Within DFT (PBE), the Ag2S (010) surface [Cmcm] (thickness t = 11.1 Å) is found to have an average distance from each atom to its closest neighbor of 2.419 angstrom, a vertical distance between the film's topmost and bottommost nuclei of 10.21 angstrom and a shortest interatomic distance of 2.392 angstrom.
A (001)-cut slab of AlGeMn (≈12 Å thick, Al → Mg substitution at the outermost Al sites) was studied in DFT (PBEsol), where its average distance from each atom to its closest neighbor equals 2.547 angstrom, its distance between the outermost atomic planes equals 9.914 angstrom and its substituent–host NN distance in the slab equals 2.764 angstrom.